SrTa2Si4O14 in #8
functional: a fit to the RPA's screening (on r2SCAN's bands)
inverse screening length: 1.30 Å⁻¹

Be3TeSe2 in #44
functional: a fit to the RPA's screening (on r2SCAN's bands)
inverse screening length: 1.25 Å⁻¹

Zn2HfTiN4 in #6
functional: a fit to the RPA's screening (on r2SCAN's bands)
inverse screening length: 1.46 Å⁻¹

γ-indium monoselenide in #160
functional: a fit to the RPA's screening (on r2SCAN's bands)
inverse screening length: 1.16 Å⁻¹

ordered Ge0.5Si0.5As in #6
functional: a fit to the RPA's screening (on r2SCAN's bands)
inverse screening length: 0.91 Å⁻¹

CsZnAuTe2 in #67
functional: a fit to the RPA's screening (on r2SCAN's bands)
inverse screening length: 1.14 Å⁻¹

NaCuAl2Te4 in Pmn21
functional: a fit to the RPA's screening (on r2SCAN's bands)
inverse screening length: 1.12 Å⁻¹

Au2HgAsP in #36
functional: a fit to the RPA's screening (on r2SCAN's bands)
inverse screening length: 1.26 Å⁻¹

RbBiO2 in C2/c
functional: a fit to the RPA's screening (on r2SCAN's bands)
inverse screening length: 1.27 Å⁻¹

Hf(SeO3)2 in R-3
functional: a fit to the RPA's screening (on r2SCAN's bands)
inverse screening length: 1.32 Å⁻¹

CdSnTe2 in P3m1
functional: a fit to the RPA's screening (on r2SCAN's bands)
inverse screening length: 1.13 Å⁻¹

Li2MgSe2 in #156
functional: a fit to the RPA's screening (on r2SCAN's bands)
inverse screening length: 1.16 Å⁻¹

BeZrN2 in #156
functional: a fit to the RPA's screening (on r2SCAN's bands)
inverse screening length: 1.44 Å⁻¹

HgMoAsPSe2 in #156
functional: a fit to the RPA's screening (on r2SCAN's bands)
inverse screening length: 1.27 Å⁻¹

CuCd2AlTe4 in #82
functional: a fit to the RPA's screening (on r2SCAN's bands)
inverse screening length: 1.15 Å⁻¹

PbSiF6 in C2/c
functional: a fit to the RPA's screening (on r2SCAN's bands)
inverse screening length: 1.41 Å⁻¹

orthorhombic MgSiN2 in Pna21
functional: a fit to the RPA's screening (on r2SCAN's bands)
inverse screening length: 1.40 Å⁻¹

aluminum monosulfide in #44
functional: a fit to the RPA's screening (on r2SCAN's bands)
inverse screening length: 1.17 Å⁻¹

PbHfO4 in Cmmm
functional: a fit to the RPA's screening (on r2SCAN's bands)
inverse screening length: 1.38 Å⁻¹

NH4In4I5 in #81
functional: a fit to the RPA's screening (on r2SCAN's bands)
inverse screening length: 1.12 Å⁻¹

ZnBe2O3 in #36
functional: a fit to the RPA's screening (on r2SCAN's bands)
inverse screening length: 1.51 Å⁻¹

BeGaAsTe in #160
functional: a fit to the RPA's screening (on r2SCAN's bands)
inverse screening length: 1.21 Å⁻¹

PbSn2O6 in #136
functional: a fit to the RPA's screening (on r2SCAN's bands)
inverse screening length: 1.37 Å⁻¹

AlBN2 in #122
functional: a fit to the RPA's screening (on r2SCAN's bands)
inverse screening length: 1.50 Å⁻¹

Ba3Y4O9 in R3
functional: a fit to the RPA's screening (on r2SCAN's bands)
inverse screening length: 1.37 Å⁻¹

Ga3GeSbAs2 in #44
functional: a fit to the RPA's screening (on r2SCAN's bands)
inverse screening length: 1.18 Å⁻¹

HgCdO2 in C2/m
functional: a fit to the RPA's screening (on r2SCAN's bands)
inverse screening length: 1.38 Å⁻¹

Tl2AgAl3Si3O12 in P63
functional: a fit to the RPA's screening (on r2SCAN's bands)
inverse screening length: 1.29 Å⁻¹

ordered Mg0.75Hg0.25Se in #215
functional: a fit to the RPA's screening (on r2SCAN's bands)
inverse screening length: 1.14 Å⁻¹

HgV2O6 in C2/m
functional: a fit to the RPA's screening (on r2SCAN's bands)
inverse screening length: 1.39 Å⁻¹

RbVCl6 in #15
functional: a fit to the RPA's screening (on r2SCAN's bands)
inverse screening length: 1.22 Å⁻¹

chalcopyrite BeGeAs2
functional: a fit to the RPA's screening (on r2SCAN's bands)
inverse screening length: 1.23 Å⁻¹